formula & case & functional & remark & minimum energy thermochemically required for the reaction at 0 K [eV] \\
\hline
the gas-phase dissociative electron attachment e⁻ + BCpMe2 → BMe2⁻ + Cp & - & r²SCAN-D4//ωB97X-D3(BJ) & not checked against measurements & 3.52 \\
gas-phase dissociative ionization e⁻ + TeH(NMe2) → TeH + NMe2⁺ (rearranged) + 2 e⁻ & - & r²SCAN-D4//ωB97X-D3(BJ) & not checked against measurements & 7.43 \\
gas-phase dissociative electron attachment e⁻ + IrCp(CO)(NCMe) → Ir(CO)(NCMe)⁻ (rearranged) + Cp & NCMe: acetonitrile & PBE0-D3(BJ)//ωB97X-D3(BJ) & not checked against measurements & 1.62 \\
the gas-phase ion-pair formation e⁻ + SnCl3(hfac) → SnCl2(hfac)⁺ + Cl⁻ + e⁻ & hfac: hexafluoroacetylacetonato & r²SCAN-D4//ωB97X-D3(BJ) & not checked against measurements & 7.38 \\
gas-phase dissociative ionization e⁻ + MnCp(C2Me2)(CO) → Mn(C2Me2)(CO) + Cp⁺ + 2 e⁻ & C2Me2: 2-butyne & ωB97M-V//ωB97X-D3(BJ) & not checked against measurements; a ground state's spin is unsure; spin-contaminated & 11.65 \\
gas-phase dissociative electron attachment e⁻ + Nb(O)Et3 → Nb(O)Et2 + C2H5⁻ & - & r²SCAN-D4//ωB97X-D3(BJ) & not checked against measurements & 2.93 \\
the gas-phase dissociative ionization e⁻ + TiCp(OH)2 → TiCp(OH) + OH⁺ + 2 e⁻ & - & CCSD(T)//ωB97X-D3(BJ) & not checked against measurements & 17.92 \\
the gas-phase dissociative electron attachment e⁻ + TeH(NiPr2) → TeH + NiPr2⁻ & - & PBE0-D3(BJ)//ωB97X-D3(BJ) & not checked against measurements & 0.93 \\
gas-phase dissociative electron attachment e⁻ + W(CO)4(thf) → W(CO)3(thf)⁻ + CO & thf: tetrahydrofuran & B2GP-PLYP-D3(BJ)//ωB97X-D3(BJ) & not checked against measurements & 1.06 \\
gas-phase ion-pair formation e⁻ + Ti(NHMe)(NMe2)3 → Ti(NHMe)(NMe2)2⁺ + NMe2⁻ + e⁻ & - & r²SCAN-D4//ωB97X-D3(BJ) & not checked against measurements & 8.39 \\
gas-phase dissociative ionization e⁻ + AlCl2(NMe2) → AlCl2 + NMe2⁺ (rearranged) + 2 e⁻ & - & r²SCAN-D4//ωB97X-D3(BJ) & not checked against measurements & 9.68 \\
the gas-phase dissociative electron attachment e⁻ + Cr(CO)5(OH2) → Cr(CO)4(OH2)⁻ + CO & - & r²SCAN-D4//ωB97X-D3(BJ) & not checked against measurements & 0.10 \\
the gas-phase dissociative ionization e⁻ + Se(NH2)(NEt2) → Se(NEt2)⁺ + NH2 + 2 e⁻ & - & PBE0-D3(BJ)//ωB97X-D3(BJ) & not checked against measurements & 9.64 \\
the gas-phase dissociative ionization e⁻ + CoCp(CO)(SMe2) → CoCp(CO) + Me2S⁺ + 2 e⁻ & - & r²SCAN-D4//ωB97X-D3(BJ) & not checked against measurements; the double hybrid and the other functionals disagree; a ground state's spin is unsure & 9.50 \\
gas-phase dissociative electron attachment e⁻ + Fe(CO)4(NMe3) → Fe(CO)4⁻ + NMe3 & - & B2GP-PLYP-D3(BJ)//ωB97X-D3(BJ) & not checked against measurements; the double hybrid and the other functionals disagree; spin-contaminated & 0.43 \\
the gas-phase dissociative ionization e⁻ + SnF4(C2H4) → SnF4⁺ + C2H4 + 2 e⁻ & - & CCSD(T)//ωB97X-D3(BJ) & not checked against measurements & 14.66 \\
gas-phase dissociative ionization e⁻ + BCl2(hmds) → BCl(hmds)⁺ + Cl + 2 e⁻ & hmds: bis(trimethylsilyl)amido & r²SCAN-D4//ωB97X-D3(BJ) & not checked against measurements & 10.25 \\
the gas-phase dissociative ionization e⁻ + MgCp(NHtBu) → MgCp⁺ + NHtBu + 2 e⁻ & - & PBE0-D3(BJ)//ωB97X-D3(BJ) & not checked against measurements & 9.73 \\
gas-phase dissociative ionization e⁻ + MgCp(NEt2) → MgCp⁺ + NEt2 + 2 e⁻ & - & PBE0-D3(BJ)//ωB97X-D3(BJ) & not checked against measurements & 9.45 \\
gas-phase dissociative ionization e⁻ + SiEt(NMe2)2 → SiEt(NMe2) + NMe2⁺ (rearranged) + 2 e⁻ & - & PBE0-D3(BJ)//ωB97X-D3(BJ) & not checked against measurements & 8.18 \\
gas-phase dissociative ionization e⁻ + MnCp(CO)(NH3) → MnCp(NH3)⁺ + CO + 2 e⁻ & - & r²SCAN-D4//ωB97X-D3(BJ) & not checked against measurements; a ground state's spin is unsure & 6.46 \\
gas-phase dissociative ionization e⁻ + Hf(OMe)4(SMe2) → Hf(OMe)4⁺ + Me2S + 2 e⁻ & - & r²SCAN-D4//ωB97X-D3(BJ) & not checked against measurements & 9.18 \\
the gas-phase ion-pair formation e⁻ + SeCl(OtBu) → SeCl⁻ + OtBu⁺ (rearranged) + e⁻ & - & B2GP-PLYP-D3(BJ)//ωB97X-D3(BJ) & not checked against measurements & 5.88 \\
fragmentation of an isolated Mn(SiH3)(CO)4 molecule into Mn(CO)4⁻ and SiH3 upon electron attachment & - & B2GP-PLYP-D3(BJ)//ωB97X-D3(BJ) & not checked against measurements & -0.52 \\
appearance of Cl⁺ from gaseous ZnCl(NC4H8) under electron impact (co-products: Zn(NC4H8) + 2 e⁻) & ligand: pyrrolidino & CCSD(T)//ωB97X-D3(BJ) & not checked against measurements & 17.55 \\
gas-phase dissociative ionization e⁻ + GaMe(NMe2)2 → GaMe(NMe2) + NMe2⁺ (rearranged) + 2 e⁻ & - & PBE0-D3(BJ)//ωB97X-D3(BJ) & not checked against measurements & 8.93 \\
gas-phase dissociative ionization e⁻ + SiCl2(SMe) → SiCl2 + SMe⁺ (rearranged) + 2 e⁻ & - & PBE0-D3(BJ)//ωB97X-D3(BJ) & not checked against measurements & 10.08 \\
the gas-phase dissociative electron attachment e⁻ + InCl2(hfac) → InCl2⁻ + hfac & hfac: hexafluoroacetylacetonato & PBE0-D3(BJ)//ωB97X-D3(BJ) & not checked against measurements & 0.44 \\
gas-phase ion-pair formation e⁻ + AlMe2(NEt2) → AlMe(NEt2)⁺ + CH3⁻ + e⁻ & - & CCSD(T)//ωB97X-D3(BJ) & not checked against measurements & 9.31 \\
the gas-phase dissociative electron attachment e⁻ + MgPhCl → MgCl⁻ + Ph & - & CCSD(T)//ωB97X-D3(BJ) & not checked against measurements & 1.58 \\
fragmentation of an isolated Cr(C2H4)(CO)4 molecule into Cr(C2H4)(CO)3⁻ and CO upon electron attachment & - & ωB97M-V//ωB97X-D3(BJ) & not checked against measurements; the double hybrid and the other functionals disagree & 0.01 \\
gas-phase dissociative electron attachment e⁻ + SbCl2(OiPr) → SbCl(OiPr)⁻ + Cl & - & r²SCAN-D4//ωB97X-D3(BJ) & not checked against measurements & 2.16 \\